Calculated properties

cubic Si (Fd-3m, #227), γ-line for a rigid shift of 1/2[1-10] on the (111) plane, shuffle set, 3% compressive strain normal to the slip plane, including work against the constant normal stress by PBEsol on r²SCAN geometries (remark: not checked against measurements) → γus (normal and lateral relaxation) 1238 mJ/m²
cubic AlAs (F-43m, #216), γ-line for a rigid shift of 1/6[11-2] on the (111) plane, glide-set slip by HSE06 on r²SCAN geometries (remark: not checked against measurements) → unstable stacking fault energy γ_usf with relaxation only normal to the slip plane 1358 mJ/m², γ-surface energy at the full slip vector, atoms relaxed only perpendicular to the slip plane 22.7 mJ/m²